With transition-state theory on r²SCAN+rVV10, we obtain for the reaction C2H2(g) → C2H2* (addition to dangling bonds; one C atom bonds to each site) at the two atoms of one dimer (bare Ge and bare Ge) on clean silicon (001) surface with a 2×1 reconstruction (periodic surface cell, 2.36 nm²) (remark: this method missed its lab check on barriers) a log10 of the rate constant of crossing the barrier in s⁻¹ (from the adsorbed state, 1000 °C) of 11.2.
Calculations on the reaction AsH3(g) → AsH2* + H* (dissociative adsorption) at facing atoms of two dimer rows (bare Si and bare Si) on clean silicon (001) surface with a 2×1 reconstruction (periodic surface cell, 2.36 nm²) with transition-state theory on HSE06-D3(BJ)//r²SCAN+rVV10 (remark: r2SCAN+rVV10 missed its lab check on barriers; a state with two lone dangling bonds may have a lower, spin-polarized form) yield a log10 of the rate constant of crossing the barrier in s⁻¹ (from the adsorbed state, 400 °C) of 11.6, a log10 of the rate constant of crossing the barrier in s⁻¹ (from the adsorbed state, 600 °C) of 11.8, a log10 of the rate constant of crossing the barrier in s⁻¹ (from the adsorbed state, 800 °C) of 12.0 and a log10 of the rate constant of crossing the barrier in s⁻¹ (from the adsorbed state, 1000 °C) of 12.1.
With transition-state theory on HSE06-D3(BJ)//r²SCAN+rVV10, we obtain for the reaction O-H* + O-Zr(NEtMe)3* → (O)2Zr(NEtMe)2* + HNEtMe (later ligand exchange; following O-H* + Zr(NEtMe)4 → O-Zr(NEtMe)3* + HNEtMe; the grafted Zr is bonded to one O of the surface) on a-SiO2 surface, OH coverage 4.1 nm⁻² (periodic surface cell, 1.45 nm²) (remark: r2SCAN+rVV10 missed its lab check on barriers; may be largely strain; one patch of a glass that a learned potential made) a log10 of the rate constant of crossing the barrier in s⁻¹ (100 °C) of 11.3, a log10 of the rate constant of crossing the barrier in s⁻¹ (200 °C) of 11.7, a log10 of the rate constant of crossing the barrier in s⁻¹ (300 °C) of 11.9 and a log10 of the rate constant of crossing the barrier in s⁻¹ (400 °C) of 12.1.